DFT results

Formula	Space group	Method	Remark	Electron effective mass m* [mₑ]
monoclinic Cs2HfCl4Br2	C2/m, #12	SCAN	doubtful	2.16